Simulation summary

compound, symmetry, case, method, "nearest-neighbour Na–Te distance, charge state +1 [Å]"
rhombohedral Bi2Te3, R-3m, interstitial Na, HSE06, 3.02